monoclinic AgHg₂GaS₂Se₂ in #8; DFT (PBEsol); lattice parameter a 15.04 Å; cell length b 4.075 Å; cell length c 7.107 Å; density 6.740 g/cc; avg. NN distance rNN 2.438 Å; ∠(a, c) of the conventional cell 115.0 °
Ge3Si in R3m, neutral Si-on-Ge antisite (site 3 of 6), 72-atom cell; DFT-LDA; theoretical largest Eg near the Fermi energy 0.408 eV; theoretical energy gap between occupied and unoccupied states 0.408 eV
orthorhombic Cr₃C (0 0 1) surface in #62, film 6.7 angstroms in thickness; r2SCAN meta-GGA; specific surface energy 3.00 J/m²
Sc5GaTe4 in I4/m, (100) surface, 9.1 Å film; DFT (PBEsol); specific surface energy 0.90 J/m²
tetragonal Au₃AgCu₂ in #123; PET-OMat-S (machine-learned potential) (remark: without LO-TO splitting); highest optical phonon frequency at Γ 184 cm-1
orthorhombic ordered Hf₀.₅Ti₀.₅S in #44; PBEsol+DMFT; largest lasting magnetic moment of any d shell in the paramagnetic regime 0.084 μB; largest instantaneous d-shell magnetic moment 1.576 μB; mass enhancement m*/m 1.139
monoclinic Ti₅Nb₃C₄ in #8, Bᵢ (q = 0), supercell size: 24 atoms; HSEsol; DOS within ~0.4 eV of EF 0.381 states/eV per atom
tetragonal ScAuAg in #123; SevenNet-0 (machine-learned potential); volume 18.8 Å3/atom